Simulation summary

A neutral oxygen monovacancy (VO) (site 2 of 4) in Ba4Nb3O10 [I4/mmm] (34-atom simulation cell) was studied in SG4, where its near-Fermi-level density of states (DOS, window half-width ≈ 0.4 eV) equals 0.328 states/eV per atom.
a (001)-oriented Mg4ScSe5 surface [I4/mmm] (13.7 Å thick film) was studied in rev-vdW-DF2, where its near-Fermi-level density of states (DOS, window half-width ≈ 0.2 eV) equals 0.306 states/eV per atom.
A (110) slab of MgYAuCu (about 7 Å thick, with palladium in place of the outermost gold) was studied in DFT (r2SCAN) (remark: doubtful), where its work function Φ equals 3.37 eV.
Sc8C2BiPb3 [Amm2] was studied in PET-OMat-S (machine-learned potential), where its modulus of rigidity (Hill average) equals 40.91 GPa, its polycrystalline Young's modulus (Hill) equals 103.1 GPa, its highest phonon frequency at q = 0 for the cell used in the calculation equals 553.2 cm-1, its mixing enthalpy with respect to I4/mmm Sc4CPb2 and I4/mmm Sc4CBi2 equals -7.868 meV/atom, its Voigt-Reuss-Hill Poisson ratio ν_VRH equals 0.261 and its longitudinal sound velocity v_l (polycrystalline) equals 4.391 km s⁻¹.
Within sX-LDA, a (110)-oriented IrRhAl2 surface [Fm-3m] (10.5 Å thick film) is found to have a near-Fermi-level density of states (DOS, window half-width ≈ 0.2 eV) of 0.311 states/eV per atom.
A neutral scandium monovacancy (VSc) (site 2 of 2) in Sc4SnC2Se [P-6m2] (32-atom simulation cell) was studied in DFT (r2SCAN), where its near-Fermi-level density of states (DOS, window half-width ≈ 0.4 eV) equals 0.261 states/eV per atom.
Within hybrid DFT (HSE06), the (010) surface of In3Al2N3P2 [Cm] (7.2 Å film) is found to have an electron affinity χ of 3.92 eV.
Within mBEEF, As substituting for Te in Hg3Se2Te [Pmm2] (1 in 4) is found to have an energy of substitution of 1.01 eV.
Phosphorus at the tellurium position (PTe) (next to 2 Bi, 3 In and 1 Sb) in In2BiSbTe4 [P2/m] (substitution level 1/16) was studied in hybrid DFT (HSE06), where its computed HOMO-LUMO gap equals 0.000 eV.
MnGaSi [I4/mmm] was studied in DFT (r2SCAN), where its V/N equals 13.2 Å^3/atom.
Lead at the magnesium position (PbMg) in Sr2MgAg [Fm-3m] (substitution level 1/8) was studied in DFT (r2SCAN), where its near-Fermi-level density of states (DOS, window half-width ≈ 0.4 eV) equals 0.748 states/eV per atom.
Within DFT (r2SCAN), phosphorus at the tellurium position (PTe) (site 1 of 2) in ordered Mg0.5Cd0.5Se0.25Te0.75 [Pmm2] (substitution level 1/12) is found to have a unit-cell parameter a of 4.471 Å, a cell length b of 8.963 Å, a lattice parameter c of 6.372 Å, an avg. dopant–NN distance (4 neighbors) of 2.501 Å and a ΔV_atom/V_atom of -2.054 %.